Calculated properties

We ran r²SCAN+rVV10 on Bi3MnSe6 in P21/m and found that its mean Bader effective charge Q_B of Bi is 1.12 e, its mean Bader effective charge Q_B of Mn is 1.18 e and its mean Bader effective charge Q_B of Se is -0.76 e.

When IrGe in Pnma is calculated with r²SCAN, the mean Bader effective charge Q_B of Ir is -0.61 e and the mean Bader effective charge Q_B of Ge is 0.61 e.

When monoclinic Lu2MnNiO6 in #14 is calculated with r²SCAN+U, the mean Bader effective charge Q_B of Lu is 2.22 e, the mean Bader effective charge Q_B of Ni is 1.33 e, the mean Bader effective charge Q_B of Mn is 1.98 e and the mean Bader effective charge Q_B of O is -1.29 e.

We ran r²SCAN+U on monoclinic Bi2CoNiO6 in #14 and found that its mean Bader effective charge Q_B of Bi is 2.07 e, its mean Bader effective charge Q_B of Ni is 1.33 e, its mean Bader effective charge Q_B of Co is 1.53 e and its mean Bader effective charge Q_B of O is -1.17 e.

We ran r²SCAN+rVV10 on triclinic Ag2Br8HfRb in #2 and found that its mean Bader effective charge Q_B of Rb is 0.87 e, its mean Bader effective charge Q_B of Ag is 0.58 e, its mean Bader effective charge Q_B of Hf is 2.33 e and its mean Bader effective charge Q_B of Br is -0.54 e.

When cubic W4YZr in #216 is calculated with r²SCAN, the mean Bader effective charge Q_B of Y is 1.57 e, the mean Bader effective charge Q_B of Zr is 1.46 e and the mean Bader effective charge Q_B of W is -0.76 e.

We ran r²SCAN on IrCuGa2 in Cmme and found that its mean Bader effective charge Q_B of Ir is -1.10 e, its mean Bader effective charge Q_B of Cu is -0.03 e and its mean Bader effective charge Q_B of Ga is 0.56 e.

We ran r²SCAN on orthorhombic In2Mg3Rh in #65 and found that its mean Bader effective charge Q_B of Mg is 1.52 e, its mean Bader effective charge Q_B of Rh is -2.48 e and its mean Bader effective charge Q_B of In is -1.04 e.

When tetragonal CGe2La2Sc2 in #139 is calculated with r²SCAN, the mean Bader effective charge Q_B of La is 1.49 e, the mean Bader effective charge Q_B of Sc is 1.61 e, the mean Bader effective charge Q_B of Ge is -2.03 e and the mean Bader effective charge Q_B of C is -2.13 e.

When NaPdO(AsO4) in C2/c is calculated with r²SCAN, the mean Bader effective charge Q_B of Na is 0.89 e, the mean Bader effective charge Q_B of Pd is 1.58 e, the mean Bader effective charge Q_B of As is 2.78 e and the mean Bader effective charge Q_B of O is -1.05 e.

We ran r²SCAN on monoclinic Pt3RhSi4 in #6 and found that its mean Bader effective charge Q_B of Rh is -0.77 e, its mean Bader effective charge Q_B of Pt is -1.20 e and its mean Bader effective charge Q_B of Si is 1.09 e.

When rhombohedral Au8Bi3La in #160 is calculated with r²SCAN, the mean Bader effective charge Q_B of La is 1.71 e, the mean Bader effective charge Q_B of Au is -0.35 e and the mean Bader effective charge Q_B of Bi is 0.36 e.

We ran r²SCAN on monoclinic AlB12C2 in #8 and found that its mean Bader effective charge Q_B of Al is 2.41 e, its mean Bader effective charge Q_B of B is 0.20 e and its mean Bader effective charge Q_B of C is -2.43 e.

When monoclinic BaBeFO4P in #9 is calculated with r²SCAN, the mean Bader effective charge Q_B of Ba is 1.73 e, the mean Bader effective charge Q_B of Be is 1.77 e, the mean Bader effective charge Q_B of P is 3.88 e, the mean Bader effective charge Q_B of O is -1.62 e and the mean Bader effective charge Q_B of F is -0.90 e.

We ran r²SCAN+rVV10 on cubic CuMn2Te4 in #227 and found that its mean Bader effective charge Q_B of Cu is 0.22 e, its mean Bader effective charge Q_B of Mn is 0.92 e and its mean Bader effective charge Q_B of Te is -0.51 e.

When Ti3MnCo4 in R-3m is calculated with r²SCAN, the mean Bader effective charge Q_B of Ti is 1.35 e, the mean Bader effective charge Q_B of Mn is 0.31 e and the mean Bader effective charge Q_B of Co is -1.09 e.

When Mg4In3Sn in Pmma is calculated with r²SCAN, the mean Bader effective charge Q_B of Mg is 1.43 e, the mean Bader effective charge Q_B of In is -1.37 e and the mean Bader effective charge Q_B of Sn is -1.61 e.

When monoclinic C16H18 in #15 is calculated with r²SCAN+rVV10, the mean Bader effective charge Q_B of C is -0.01 e and the mean Bader effective charge Q_B of H is 0.01 e.

We ran r²SCAN+rVV10 on H-form O10P4 and found that its mean Bader effective charge Q_B of P is 3.83 e and its mean Bader effective charge Q_B of O is -1.53 e.

When triclinic C9H6N2S in #2 is calculated with r²SCAN+rVV10, the mean Bader effective charge Q_B of C is 0.19 e, the mean Bader effective charge Q_B of H is 0.09 e, the mean Bader effective charge Q_B of N is -1.28 e and the mean Bader effective charge Q_B of S is 0.29 e.

We ran r²SCAN on cubic Na3PS4 in #217 and found that its mean Bader effective charge Q_B of Na is 0.87 e, its mean Bader effective charge Q_B of P is 1.46 e and its mean Bader effective charge Q_B of S is -1.02 e.

When monoclinic As7ClCuPS7 in #14 is calculated with r²SCAN+rVV10, the mean Bader effective charge Q_B of Cu is 0.53 e, the mean Bader effective charge Q_B of As is 0.49 e, the mean Bader effective charge Q_B of P is 0.96 e, the mean Bader effective charge Q_B of S is -0.61 e and the mean Bader effective charge Q_B of Cl is -0.66 e.

We ran r²SCAN on tetragonal F19Ga3Sn5 in #108 and found that its mean Bader effective charge Q_B of Ga is 2.20 e, its mean Bader effective charge Q_B of Sn is 1.67 e and its mean Bader effective charge Q_B of F is -0.79 e.

When orthorhombic F6K2NiPb in #59 is calculated with r²SCAN+U, the mean Bader effective charge Q_B of K is 0.90 e, the mean Bader effective charge Q_B of Pb is 1.59 e, the mean Bader effective charge Q_B of Ni is 1.48 e and the mean Bader effective charge Q_B of F is -0.81 e.

When GdYB8 in Cmmm is calculated with r²SCAN, the mean Bader effective charge Q_B of Gd is 1.66 e, the mean Bader effective charge Q_B of Y is 1.79 e and the mean Bader effective charge Q_B of B is -0.43 e.

When orthorhombic Mn5Ru in #65 is calculated with r²SCAN, the mean Bader effective charge Q_B of Mn is 0.23 e and the mean Bader effective charge Q_B of Ru is -1.13 e.

We ran r²SCAN on Hf2ZrPd2 in P4/mbm and found that its mean Bader effective charge Q_B of Hf is 1.42 e, its mean Bader effective charge Q_B of Zr is 0.85 e and its mean Bader effective charge Q_B of Pd is -1.84 e.

We ran r²SCAN+U on tetragonal CeMn2O8U in #82 and found that its mean Bader effective charge Q_B of Ce is 2.46 e, its mean Bader effective charge Q_B of Mn is 1.83 e, its mean Bader effective charge Q_B of U is 3.07 e and its mean Bader effective charge Q_B of O is -1.15 e.

We ran r²SCAN on orthorhombic Mn2NbTi2 in #63 and found that its mean Bader effective charge Q_B of Ti is 0.95 e, its mean Bader effective charge Q_B of Nb is 0.35 e and its mean Bader effective charge Q_B of Mn is -1.12 e.

We ran r²SCAN+U on monoclinic FeKO6Ti2 in #15 and found that its mean Bader effective charge Q_B of K is 0.87 e, its mean Bader effective charge Q_B of Fe is 1.87 e, its mean Bader effective charge Q_B of Ti is 2.33 e and its mean Bader effective charge Q_B of O is -1.23 e.

When Tl2CuNiF6 in P4/mmm is calculated with r²SCAN+U, the mean Bader effective charge Q_B of Tl is 0.89 e, the mean Bader effective charge Q_B of Cu is 1.46 e, the mean Bader effective charge Q_B of Ni is 1.49 e and the mean Bader effective charge Q_B of F is -0.79 e.

When monoclinic Li2S3U in #12 is calculated with r²SCAN, the mean Bader effective charge Q_B of Li is 0.91 e, the mean Bader effective charge Q_B of U is 2.08 e and the mean Bader effective charge Q_B of S is -1.30 e.